Relaxed structures from a DFT study of Co(iPr-amd)2 adsorbed on Co/Si-terminated CoSi(100) precovered with 2.6 CH3 per nm²

They can include metastable forms and reference structures, such as a clean host or a free molecule. Learned potentials proposed many of the starting structures, and made any amorphous part.

A slab (C20Co65H46N4Si64, net moment 1.6 μB), relaxed in rev-vdW-DF2 with the first 64 atoms held:
199
Lattice="12.4992 0 0 0 12.4992 0 0 0 25" pbc="T T F"
Co 0 2.219 6
Co 6.25 2.219 6
Co 3.125 5.344 6
Co 9.374 5.344 6
Co 0 8.469 6
Co 6.25 8.469 6
Co 3.125 11.594 6
Co 9.374 11.594 6
Si 0.983 0 6.055
Si 7.232 0 6.055
Si 4.107 3.125 6.055
Si 10.357 3.125 6.055
Si 0.983 6.25 6.055
Si 7.232 6.25 6.055
Si 4.107 9.374 6.055
Si 10.357 9.374 6.055
Si 4.687 0.58 6.874
Si 10.937 0.58 6.874
Co 2.468 1.562 6.929
Co 8.718 1.562 6.929
Si 1.562 3.704 6.874
Si 7.812 3.704 6.874
Co 5.593 4.687 6.929
Co 11.842 4.687 6.929
Si 4.687 6.829 6.874
Si 10.937 6.829 6.874
Co 2.468 7.812 6.929
Co 8.718 7.812 6.929
Si 1.562 9.954 6.874
Si 7.812 9.954 6.874
Co 5.593 10.937 6.929
Co 11.842 10.937 6.929
Co 4.687 2.468 8.21
Co 10.937 2.468 8.21
Co 1.562 5.593 8.21
Co 7.812 5.593 8.21
Co 4.687 8.718 8.21
Co 10.937 8.718 8.21
Co 1.562 11.842 8.21
Co 7.812 11.842 8.21
Si 0.58 1.562 8.264
Si 6.829 1.562 8.264
Si 3.704 4.687 8.264
Si 9.954 4.687 8.264
Si 0.58 7.812 8.264
Si 6.829 7.812 8.264
Si 3.704 10.937 8.264
Si 9.954 10.937 8.264
Co 5.344 0 9.139
Co 11.594 0 9.139
Si 3.125 0.983 9.084
Si 9.374 0.983 9.084
Co 2.219 3.125 9.139
Co 8.469 3.125 9.139
Si 0 4.107 9.084
Si 6.25 4.107 9.084
Co 5.344 6.25 9.139
Co 11.594 6.25 9.139
Si 3.125 7.232 9.084
Si 9.374 7.232 9.084
Co 2.219 9.374 9.139
Co 8.469 9.374 9.139
Si 0 10.357 9.084
Si 6.25 10.357 9.084
Co 0.028 2.216 10.446
Co 6.261 2.207 10.405
Co 3.137 5.328 10.419
Co 9.384 5.364 10.407
Co 0.004 8.482 10.423
Co 6.271 8.466 10.42
Co 3.133 11.604 10.428
Co 9.405 11.612 10.427
Si 7.246 -0.001 10.47
Si 4.104 3.107 10.496
Si 10.371 3.127 10.464
Si 0.973 6.241 10.476
Si 7.236 6.262 10.475
Si 4.11 9.369 10.488
Si 10.353 9.384 10.52
Si 0.983 12.493 10.525
Si 4.699 0.56 11.289
Co 8.74 1.56 11.311
Si 1.585 3.68 11.341
Si 7.806 3.678 11.301
Co 5.59 4.633 11.31
Co 11.857 4.65 11.334
Si 4.709 6.805 11.283
Si 10.925 6.836 11.305
Co 2.485 7.773 11.281
Si 1.564 9.934 11.303
Si 7.843 9.951 11.304
Co 5.613 10.905 11.287
Si 10.98 0.552 11.363
Co 2.47 1.566 11.39
Co 8.722 7.805 11.375
Co 11.845 10.932 11.376
Co 7.811 5.568 12.53
Co 4.747 2.447 12.612
Co 10.965 2.504 12.574
Co 1.586 5.58 12.564
Co 4.762 8.72 12.6
Co 10.937 8.737 12.633
Co 1.603 11.783 12.639
Co 7.874 11.881 12.573
Si 6.864 1.527 12.787
Si 0.552 1.615 12.845
Si 3.697 4.609 12.808
Si 9.926 4.719 12.751
Si 0.568 7.835 12.77
Si 3.747 10.892 12.84
Si 6.88 7.759 12.861
Si 10.013 10.92 12.899
Si 9.471 0.932 13.445
Co 5.324 6.159 13.377
Co 11.602 6.227 13.352
Si 3.216 7.136 13.38
Co 2.264 9.262 13.37
Si 6.362 10.314 13.403
Co 5.37 12.418 13.392
Si 3.259 0.862 13.49
Co 8.496 3.025 13.46
Si 6.354 4.037 13.539
Co 8.462 9.356 13.5
Si 0.071 4.108 13.571
Si 0.086 10.252 13.649
Co 2.232 3.033 13.712
Si 9.457 7.188 13.727
Co 11.623 12.417 13.674
Co 1.392 0.694 14.704
H 11.635 6.119 15.066
H 8.286 3.088 15.192
C 7.187 3.485 15.213
C 11.93 4.995 15.162
H 0.33 8.037 15.17
H 10.936 2.447 15.316
H 4.774 5.243 15.389
H 2.304 5.324 15.441
C 8.502 9.845 15.448
C 8.902 6.693 15.508
H 2.475 9.204 15.541
N 12.414 10.002 15.495
H 11.052 4.541 15.628
H 7.809 6.782 15.598
H 8.236 10.896 15.626
H 6.619 2.669 15.683
N 2.712 3.335 15.655
H 9.19 5.651 15.712
H 4.824 12.127 15.651
N 11.848 12.259 15.694
H 9.534 9.672 15.8
H 7.27 4.359 15.875
H 0.261 5.036 15.872
H 9.206 0.68 16.044
H 0.089 2.391 15.986
C 0.405 8.709 16.041
H 7.813 9.199 16.016
N 2.553 1.081 16.173
C 11.524 2.198 16.207
C 2.812 4.713 16.209
C 4.214 5.327 16.344
H 9.365 7.346 16.261
C 12.089 11.055 16.262
H 2.467 11.552 16.257
C 3.045 2.298 16.442
C 1.889 8.786 16.393
C 11.295 0.775 16.646
H 4.118 6.402 16.569
H 2.289 7.782 16.599
C 4.49 11.984 16.698
C 3.001 12.33 16.835
H 4.645 10.921 16.946
C 9.816 0.53 16.95
H 11.222 2.866 17.03
H 12.181 6.927 17.008
H 10.995 8.234 16.998
H 5.051 2.549 17.14
H 4.828 4.873 17.132
C 12.062 8.013 17.123
H 5.142 0.082 17.35
H 2.089 9.423 17.27
H 9.619 12.012 17.313
C 2.021 4.902 17.525
H 11.864 0.691 17.584
C 4.04 2.469 17.57
H 1.149 4.234 17.566
H 1.661 5.939 17.6
H 9.467 1.248 17.709
C 11.967 10.81 17.751
H 11.047 10.244 17.95
H 0.311 10.217 18.112
H 3.861 3.372 18.152
H 12.355 8.263 18.15
H 4.035 1.628 18.262
C 2.507 12.196 18.286
H 1.493 0.105 18.387
H 2.625 4.721 18.424
H 11.925 11.716 18.352
H 2.489 11.135 18.579
H 3.152 0.21 19.011
